Computed values

| crystal | space group | case | theory | remark | result |
|---|---|---|---|---|---|
| AuMgTe₂ | P-3m1, trigonal | (10-13) slab | r²SCAN+rVV10 | perhaps lowered by a distortion | surface energy γ 0.29 J m-2 |
| YNaCs₂Br₆ | P2₁/c, monoclinic | (010) slab | r2SCAN meta-GGA | - | VBM depth below vacuum 6.77 eV |
| OsSbSe | P2₁/c, monoclinic | - | G0W0 with spin-orbit coupling | - | theoretical bandgap energy 1.36 eV |
| PtNiSi₂ | P2₁/m, monoclinic | (210) slab, ISPIN = 1 | r2SCAN meta-GGA | - | surface energy γ 1.63 J m-2 |
| Na3AgY4CdF18 | P3 | - | derived from HSE06, and from the study of self-trapping (r²SCAN, with the carrier's self-interaction removed), with any spin-orbit correction | - | theoretical Eg (incl. any SOC shift) − STH level depth 1.98 eV |
| Cu₄Si | P2₁3, cubic | (110) slab, slab: large | BEEF-vdW, on RPBE's structures | - | energy of adsorption Ead of chlorine at the BEEF-vdW level -1.10 eV; ΔE_OH* (BEEF-vdW) -0.50 eV; difference in adsorption energies (Cl minus OH) at the BEEF-vdW level -0.60 eV |
| Zn₂₄S₂₃ | Pm, monoclinic | neutral zinc vacancy (VZn), μ_Zn at the Zn-rich limit | DFT-LDA | - | defect formation energy 0.65 eV |
| FeHf | Fd-3m, cubic | - | r2SCAN meta-GGA | - | volume 16.5 Å³ per atom |
| Cu₄RbP₂ | R-3m, rhombohedral | - | r2SCAN meta-GGA | - | volume 17.2 Å³ per atom |
| Li2HfO3 | C2/c | - | HSE06 hybrid DFT | - | theoretical bandgap energy 6.07 eV |
| In₂AgZr₅ | Cmmm, orthorhombic | - | r2SCAN meta-GGA | - | shear modulus μ 40 GPa; Young's modulus of elasticity 107 GPa |
| PbAl₃Au₂ | P-3m1, trigonal | (0001) slab, slab: large | RPBE | - | DFT-RPBE adsorption energy E_ads of O 1.05 eV |
| diyttrium dioxide sulfide | P6₃/mmc, hexagonal | - | r2SCAN meta-GGA | - | volume 16.5 Å³ per atom |
| Ta₇HfO₂₀ | P1, triclinic | - | r2SCAN meta-GGA | the magnetic order is undecided | maximum local moment m_max 0.57 Bohr magnetons; magnetisation μ0M 0.03 T; magnetic energy difference ΔE = E_other − EFM (lowest-energy other order) 0.0 meV per magnetic atom |
| AlKOS | Cmce, orthorhombic | - | r²SCAN+rVV10 | - | total magnetic moment per atom 0.00 Bohr magnetons per atom |
| K2Pd3S4 | Fmmm | - | r2SCAN meta-GGA | - | theoretical density 4.12 g/cm3; decomposition energy (negative if stable) -30 meV/atom; cohesive energy 3.70 eV per atom |